Calculated properties

Formula & System & Theory & Energy relative to the unstrained cell [meV/atom] & Uniaxial stress, positive in tension [GPa] \\
\hline
marcasite-type RuTe$_{2}$ & under uniaxial strain of +3.6% in the [100] direction, other dimensions fixed & PBE+rVV10L & 15.01 & 5.703 \\